formula	space group	case	theory	remark	result
germanium at the coincidence-lattice interface of rhodium (111) with the aluminum-terminated (0001) face of α-phase Al₂O₃	-	area per solute 0.75 nm², supercell with 3:1 surface cells, rotation angle 30°, in-plane strains in Al₂O₃ of -2.2% and -2.2%	r2SCAN	this method missed its lab check; an idealized interface, with no sites tried inside the Al2O3; the cell's two interfaces act on each other across the thin layer; the host has moments that may be an artifact	Rice-Wang change in cleavage work per impurity atom (negative when embrittling), impurity left on the Rh side of the cleaved interface -0.58 eV; W_sep(segregated) − W_sep(clean), solute on the Rh free surface -0.12 J/m²
the reaction SiHN(C(CH3)(NCH3))(CH3)* → SiN(C(CH3)(NCH3))(CH3)* + H* on Co/Si-terminated CoSi2(110)	-	-	harmonic transition-state theory on RPBE//rev-vdW-DF2	-	decadic logarithm of the forward rate coefficient in s⁻¹ at 200 °C 3.3; decadic logarithm of the forward rate coefficient in s⁻¹ at 300 °C 5.0; decadic logarithm of the forward rate coefficient in s⁻¹ at 400 °C 6.2; log10 of the reverse rate constant in s⁻¹ at 300 °C, per site at unit coverages -4.2
Al₂SbAs	P4̄m2	Pdᵢ, alloy with an ordered atomic arrangement	r2SCAN+rVV10 with HSE06 band edges	a lower state may be missing; spin-orbit coupling matters here, and is left out; less sure for a partly filled d or f shell	E(+/0) - E_VBM 0.38 eV; E_CBM - E(+/0) 0.96 eV
amorphous In-Zn oxide (In:Zn = 1:2)	-	O atom (bonded to 3 In and 1 Zn; 2.74 Å from the defect) at an O vacancy holding one H (charge -1; as H on metal; the missing O was bonded to 4 Zn; nearest metals Zn at 1.6 Å, Zn at 1.6 Å, Zn at 1.8 Å, Zn at 2.1 Å and Zn at 3.3 Å)	r2SCAN	such values missed their lab check; a learned potential made the glass; it may ionize in a larger cell; metals trap two of the electrons, and in HSE06 such forms are almost never as stable as charge +1	oxygen-17 quadrupolar coupling C_Q -2.20 MHz; EFG tensor asymmetry 0.39